First-principles data

r²SCAN predicts that the Mg-Ni-Al compound MgNiAl$_{5}$ (P4/mmm, #123) has a principal component of the electric field gradient at the magnesium site of 0.48 ×10²¹ V/m², a Mg-site field-gradient asymmetry parameter of 0.00, an unsigned quadrupole coupling constant (QCC) of Mg of 2.33 MHz, a highest ν$_{NQR}$(Mg) of 0.699 MHz, a principal component of the electric field gradient at the nickel site of 0.76 ×10²¹ V/m² and a Ni-site field-gradient asymmetry parameter of 0.00.

r²SCAN gives the strontium cadmium titanium oxide SrCdTi$_{2}$O$_{6}$ (C2/c, #15) an electron mass 7° off the ab-plane normal of 0.69 mₑ, an electron effective mass along b of 0.84 mₑ and an electron effective mass at 7° from the a axis of 1.5 mₑ.

r²SCAN gives Au8In3Ge2 (C2/m) a density of states at the Fermi energy of 0.28 per eV per atom.

r²SCAN+rVV10 gives the strontium zinc arsenide Sr$_{2}$ZnAs$_{2}$ (Cmc2$_{1}$, #36) an energy offset between the first and second valence bands of 0.09 eV.